* a regular O atom near the interface of amorphous Al2O3 on ZnO(11-20), 0.8 Å into the amorphous Al2O3 from interface 2, total charge +1, reaction: O-H → H on another O, sought towards the channel's middle: r²SCAN (remark: one path at one site in one model; not checked against measurements) forward barrier 1.12 eV
* electron attachment to an isolated La(NH2)2 molecule with dissociation into neutral La(NH2) and the NH2⁻ anion: B2GP-PLYP-D3(BJ)//ωB97X-D3(BJ) (remark: not checked against measurements) thermochemical threshold energy at 0 K 3.17 eV
* melt-quenched Ti2ON film of about 10 Å thickness between two fcc Cu(111) crystals, lowest-energy of 3 small samples, listed bottom to top, close-packed rows parallel, both leads aligned: PBEsol + Landauer transport (remark: the same calculation in r2SCAN missed its lab check on sharp joins of pure metals; a learned potential made the glass; its magnetic state is unsure) specific resistance 3.40 fΩ m², mean electron reflection probability 79.1 %, Landauer conductance per area 0.2329 ×10¹⁵ S/m²
* bare W(110), reaction HfCp(NMe2)3 → Hf(C5H5)(NMe2)2* + NMe2* (HfCp(NMe2)3 = (cyclopentadienyl)tris(dimethylamido)hafnium) at a full inhibitor layer of acetic acid (bound by AcOH → C2H3O2* + ½ H2; 7.4 per nm²), 1.48 nm² cell, gas at 10 Pa: transition-state theory on r2SCAN+rVV10 (remark: not checked against measurements; from a constrained structure, not a true saddle; the final products' energy is unknown; the inhibitors move aside, over an unknown barrier; with estimated vibrations) log10 of the net rate per site in s⁻¹, ignoring competing reactions (150 °C) -90.6, log10 of the net rate per site in s⁻¹, ignoring competing reactions (250 °C) -74.7, log10 of the net rate per site in s⁻¹, ignoring competing reactions (350 °C) -63.8
* non-crystalline Si2N2O, reaction Si-O + H2O → Si-OH + H-O of one molecule with one Si-O bond, one representative site, d(Si–O) = 1.64 Å, ∠Si–O–Si = 114°, attacked Si bound to 1 O + 3 N, leaving O to 2 Si: PBE0-D3(BJ) on r2SCAN+rVV10 geometries (remark: a learned potential made the glass) computed gap of the cell at Γ (before the molecule comes) 4.96 eV, computed gap of the cell at Γ (with the molecule beside it, before it reacts) 5.01 eV
* V_O in amorphous In-Zn-O (In:Zn = 5:1 at. ratio), S5 (174-atom structural model): HSE06 (relaxed in HSE06) (remark: a learned potential made the glass; not checked against measurements; corrected for the glass's own relaxation) long-range migration barrier from the deepest site (charge +2) 1.07 eV
* fcc Pt, oxygen at an interstitial site (O(i)), at the global minimum of its migration energy profile: PBEsol (remark: this method missed its lab check) relaxation volume 12.1 Å³
* beta-Ga2O3, nitrogen at an interstitial site (N(i)), net spin moment: 1 μB for charge +2, 2 μB for charge +1, metastable defect configuration for charge +2: DD-r2SCAN (remark: such barriers missed their lab check, and real ones can be far lower) classical capture barrier from the configuration-coordinate curves (electron capture at charge +2) 0.79 eV, Marcus capture barrier (electron capture at charge +2) 0.45 eV
* neutral Se atom interacting with a neutral Cd atom in vacuum, lowest electronic state found, relative to the separated-atom limit: scalar-relativistic MP2 (remark: not checked against measurements) interaction energy (1.4 Å apart) 28.25 eV, interaction energy (1.5 Å apart) 17.68 eV, interaction energy (1.6 Å apart) 10.76 eV, interaction energy (1.8 Å apart) 3.269 eV, interaction energy (2 Å apart) 0.229 eV, interaction energy (2.2 Å apart) -0.769 eV
* clean Cu(111) surface, I atom (bonded to 3 Cu of the surface; one of 4 alike) of reacted GeI4 (split into GeI (on Cu) and 3 × I (on Cu)), areal coverage of 1.14 per square nanometer: r2SCAN on r2SCAN+rVV10 geometries (remark: other products may be lower) Bader charge of I (ground state) -0.30 e, Bader charge of I (with the core hole, counting its charge) 0.06 e, adsorbate's gain of Bader electrons with the core hole (which overstates the charge transfer) 0.75, range of the initial-state I 3d5/2 shifts over the like atoms (highest less lowest) 0.27 eV
* amorphous SiO2 with 4.1 OH per nm², reaction [C4H10O2Si]H* + MoO2Cl2 → [C4H10O2Si]MoO2Cl* + HCl at a full inhibitor layer of butyltrihydroxysilane (bound by Si(nBu)(OH)3 + H* → SiC4H11O2* + H2O; 2.8 per nm²), less one molecule per cell,, 1.45 nm² cell: r2SCAN+rVV10 (remark: not checked against measurements; an unconfirmed saddle; one patch of a glass that a learned potential made; the slab has a lower form) transition-state energy (relative to the separated reactants) -0.33 eV, activation barrier (from the adsorbed state) 0.72 eV
* Se-doped InP (F-43m, 3.1×10²⁰ cm⁻³, 1.56% of P sites substituted), neutral dopants in a periodic supercell, lattice constants fixed at the undoped r2SCAN+rVV10 values, without SOC: r²SCAN (remark: the same calculation in HSE06 missed its lab check; the sampled k-points may miss some valleys) Fermi level above the valence band edge 1.886 eV, rise of the absorption edge 0.883 eV, optical effective mass of the electrons 0.262 m_e, unscreened plasma energy 1.27 eV
* W(NtBu)2(NMe2)2 adsorbed on 4H-SiC(0001), with one OH on each top Si atom, molecularly adsorbed at 0.56 per nm²: r2SCAN+rVV10 (remark: an idealized termination) net Bader charge on the adsorbate 0.03 e, vacuum level shift on adsorption -0.09 eV
* neutral He atom interacting with a neutral Ru atom in vacuum, lowest electronic state found, relative to the separated-atom limit: scalar-relativistic CCSD(T) (remark: not checked against measurements) interaction energy (0.35 Å apart) 554.5 eV, interaction energy (0.4 Å apart) 394.2 eV, interaction energy (0.45 Å apart) 283.7 eV, interaction energy (0.5 Å apart) 207.1 eV, interaction energy (0.6 Å apart) 115.1 eV, interaction energy (0.7 Å apart) 67.25 eV
* F on O's site in amorphous In-Ga oxide (In:Ga = 3:1), at an O site originally bonded to Ga at 1.85 Å, In at 2.17 Å, In at 2.31 Å, In at 2.32 Å: HSE06 (relaxed in HSE06) (remark: a learned potential made the glass; not checked against measurements; one site in one model; includes a lasting rearrangement of the glass) transition level below conduction band (+1/-1) -1.54 eV
* NiF3 [R-3]: rev-vdW-DF2 (remark: not checked against measurements; open d shells are described poorly without a U) formation energy -1.67 eV/atom
* corundum (Al2O3), vacancy-hydrogen pair (V(Al)–H(i)), charge -1, spin 1/2, about C1 symmetry, nucleus: O with 4 Al at 1.86 to 2.08 Å, 2.29 Å from the atom with the most spin: HSE06 net p spin on the atom (in its PAW sphere) 0.127 electrons
* chlorine-doped β-Ga2O3 (C2/m) at a doping level of 9.5×10²⁰ cm⁻³ (1.67% of the oxygen sites), periodic array of neutral dopants, site beside 3 Ga (1 of them tetrahedral), at the undoped r2SCAN lattice, no spin-orbit coupling: HSE06 on r2SCAN geometries (remark: not checked against measurements) Fermi level above the conduction band edge (undoped host with as many electrons in jellium) 1.071 eV
* SiO2 on the polar faces of GaN, interstitial H (charge +1; 5.2 Å into the GaN from the interface at the N face (000-1) of GaN; nearest its centre are H at 0.0 Å, N at 1.0 Å and Ga at 2.0 Å) in a stack: PBEsol on HSE06 geometries (remark: atoms' shifts narrowly missed their lab check; one small model of the interface) initial-state N 1s binding-energy shift caused by the defect (mean over 4 atoms 3.3 Å from the defect's centre) 0.29 eV, initial-state Ga 2p binding-energy shift caused by the defect (one atom 3.3 Å from the defect's centre) 0.29 eV, initial-state Ga 2p binding-energy shift caused by the defect (one atom 3.4 Å from the defect's centre) 0.29 eV
* Mo [Im-3m], self-supporting film (orientation (111), thickness 0.73 nm), d = 8 ML, current parallel to [10-1], T = 300 K: PBEsol on rescaled r2SCAN geometries (remark: not checked against measurements) ballistic conductance per width (Fermi level shifted by -0.2 eV) 7.46 G₀/nm, ballistic conductance per width (Fermi level shifted by -0.1 eV) 7.22 G₀/nm, ballistic conductance per width (Fermi level shifted by +0.1 eV) 4.79 G₀/nm, ballistic conductance per width (Fermi level shifted by +0.2 eV) 4.94 G₀/nm
* amorphous 2:2:1 indium-gallium-zinc oxide, Zn atom (bonded to 4 O; 4.00 Å from the defect) at interstitial H (charge -1; as a hydroxyl; nearest metals Ga at 2.3 Å, In at 2.4 Å, In at 2.4 Å, Zn at 2.5 Å and Ga at 2.5 Å): r²SCAN (remark: such values missed their lab check; a learned potential made the glass; it may ionize in a larger cell; metals trap two of the electrons, and in HSE06 such forms are almost never as stable as charge +1) quadrupole coupling C_Q of ⁶⁷Zn -23.6 MHz, field-gradient asymmetry η 0.81
* HfO2/SiO2 on Si(001) (model 2), Si atom (bonded to 1 O at 1.72 Å and 2 Si at 2.40 Å; 0.0 Å from the defect's centre; 0.2 Å into the Si from the Si/SiO2 interface at the channel's upper face) at a Si dangling bond (backed by two Si and one O) (charge -1; 0.2 Å into the Si from the Si/SiO2 interface at the channel's upper face) in a stack: r2SCAN ΔSCF on HSE06 geometries (remark: atoms' shifts narrowly missed their lab check; one small model of the interface; the frozen core made Si's shifts 12% too large in test molecules) core-level Si 2p binding-energy shift (relative to the mean line inside the Si without the defect) -0.47 eV
* [Sr(C4H4O6)(H2O)7] species in an aqueous medium, capped square antiprismatic, singlet, ligand bound by 2 carboxyl O, protonated at alcohol O ×2; ligand, in any protonation state: L-tartrate: B3LYP-D4/C-PCM with no outer waters shortest bond length from Sr to the ligand's carboxyl O 2.602 Å, longest bond length from Sr to the ligand's carboxyl O 2.651 Å, shortest bond length from Sr to water 2.649 Å, longest bond length from Sr to water 2.759 Å
* (41-51) twin GB in MoP (WC prototype): LAK + Landauer transport (remark: the same calculation in r2SCAN missed its lab check on pure metals' clean boundaries) specific resistance 3.92 fΩ m², mean electron reflection probability 69.9 %, Landauer conductance per area 0.1782 ×10¹⁵ S/m²
* gaseous TaCl4(OAc), name: (acetato)tetrachlorotantalum: binary-encounter-Bethe (BEB) theory on Hartree-Fock orbitals with an ωB97M-V threshold (remark: not checked against measurements; Hartree-Fock's electronic state may differ from DFT's) total electron-impact ionization cross section at 100 eV 21.0 Å², total electron-impact ionization cross section at 200 eV 17.0 Å², total electron-impact ionization cross section at 500 eV 10.1 Å², total electron-impact ionization cross section at 1000 eV 6.16 Å²
* NiSi2, [11-2]-oriented open step edge on the (111) face, fluorite structure, unreconstructed, full Si-Ni-Si trilayer termination, single-layer step on vicinal (132), terrace width 7.6 Å, second most stable edge in PBEsol at midpoint chemical potentials, lowest-coordinated edge atom 5-fold Si, 1 excess Si per period relative to bulk and terraces: PBEsol lowering of the step energy by relaxation (per period) 319 meV, number of missing neighbours per period (within 2.80 Å, beyond the terraces') 4, step period 6.60 Å, step height 3.11 Å
* CH3CH2SH on pristine MgO(100), molecularly adsorbed at 0.71 per nm²: RPBE-D3//r2SCAN+rVV10 (remark: not checked against measurements) adsorption energy (negative if bound) -0.64 eV
* otherwise hydrogen-terminated Si(110) surface, band of the symmetric Si-H stretch of SiH2 bonded to Cl and Si (one mode per cell) at the reacting site after the step SiH2Cl2(g) → SiH2Cl* + Cl* (at two bonded surface atoms (bare Si and bare Si)), cell area 1.3 nm²: r2SCAN+rVV10 (remark: not checked against measurements; this method's intensities are noisy on Si and Ge, and weak ones by twofold or more; the product may have lower forms) infrared intensity (per cell, field normal to the surface) 1.9 km/mol
* NbOI2 monolayer (NbOI2 structure type), relaxed from a polar initial structure: PBEsol (remark: not checked against measurements) valence band maximum relative to the vacuum above -5.231 eV, conduction band minimum relative to the vacuum above -4.571 eV
* H-covered Ge(001)-2×1, with one Ga atom as the first atom's partner in its dimer, reaction H* + H* → H2(g) (recombinative desorption) at neighbouring atoms of two dimers in one row (Ge-H and Ge-H), no H on Ga, 2.56 nm² surface cell: r2SCAN+rVV10 (remark: not checked against measurements) reaction energy (to the separated products) 1.52 eV, reaction energy (to the adsorbed products, before desorption) 1.45 eV, desorption energy of the gaseous product 0.07 eV
* [SbCl2(OH)4]⁻(aq), geometry: octahedral, multiplicity: 1: ωB97M-V/SMD//B3LYP-D4 with no outer waters HOMO energy -10.411 eV, LUMO energy (may be a diffuse state) -0.329 eV, continuum solvation energy -254.4 kJ/mol, dipole moment (about the center of mass) 3.95 D
* Ru [P63/mmc], freestanding NW (wire axis ∥ [10-10], D = 0.86 nm), 20 atoms per unit cell: r²SCAN (remark: magnetic here, unlike the bulk, perhaps spuriously; functionals differ widely on its moments; a lower magnetic state may have been missed) largest atomic magnetic moment 1.08 μB, lowest atomic magnetic moment (negative if opposed to the largest) -0.01 μB, net sum of the atomic magnetic moments (per 20-atom cell) 7.38 μB